Task: estimate the PBEsol result for tetragonal PoGa₂S₄ (space group I4/m).
Answer: electron band mass 0.31 m0

Task: estimate the SCAN+rVV10 result for rhombohedral GaAl₆Sb₄As₃ (space group R3m).
Answer: electron band mass 0.10 m0

Q: What does r2SCAN give for rhombohedral NaNCO (space group R3m) (at 5 GPa)?
A: The electron band mass is 0.60 m0.

Task: estimate the HSE06 result for tetragonal AgTlSiSe₄ (space group I4̄).
Answer: electron band mass 0.20 m0

Task: estimate the HSE06 result for monoclinic K₂LaBiS₄ (space group P2/m) (remark: doubtful).
Answer: electron band mass 0.41 m0

Task: estimate the r2SCAN result for rhombohedral CsAlC₂O₆ (space group R3̄).
Answer: electron band mass 0.74 m0

Task: estimate the PBEsol result for rhombohedral LiAuH₂ (space group R3̄m).
Answer: electron band mass 0.08 m0

Task: estimate the SG4 result for orthorhombic Ag₂GaAlO₄ (space group Pmma).
Answer: electron band mass 0.40 m0

Q: What does LDA give for tetragonal RbLiBr₂ (space group P4/nmm)?
A: The electron band mass is 0.33 m0.

Task: estimate the TASK result for Al2S2ClBr (space group Cm) (remark: doubtful).
Answer: electron band mass 0.56 m0

Q: What does HSE06 give for tetragonal Ca₄HgO₅ (space group I4/m)?
A: The electron band mass is 0.43 m0.

Task: estimate the LDA result for Pb5SnTe6 (space group C2/m) (remark: doubtful).
Answer: electron band mass 0.12 m0